compound  symmetry  case  functional  result
InGa3P3As  R3m  -  PBEsol  me* 0.07 m₀
orthorhombic Sc8AlInBi2N4  Imm2  (001) in-plane biaxial strain of +3%  PET-OMAD-S (machine-learned potential)  strain energy 17.54 meV atom⁻¹; ⟨σ∥⟩ (tension positive) 5.316 GPa